Simulation summary

NaSrFeIrO₆ (R3) was studied in r²SCAN+U, where its E_form equals -1.73 eV atom⁻¹.